crystal  case  functional  computed energy gap [eV]  measured
zinc-blende ZnS (110) surface  3.8 Å film  RPBE  3.15  bulk ZnS (β, zincblende, F-43m): band gap 3.84 eV